Calculations on an O atom (in C9H24HfN3O3; bonded to 2 O) of the adsorbed product of the step O-Hf(NEtMe)3* + O3 → O-Hf(NEtMe)2(NMeCHMe-OOOH)* (earlier: Hf(NEtMe)4 binds at O-H and loses NEtMe as HNEtMe) on (101) face of alpha-cristobalite SiO2 carrying 4.9 hydroxyls per square nanometre as single silanols (surface coverage 0.61 nm⁻²) with r²SCAN on r²SCAN+rVV10 geometries (remark: the product may have lower forms) yield a Bader charge of O (ground state) of -0.07 e.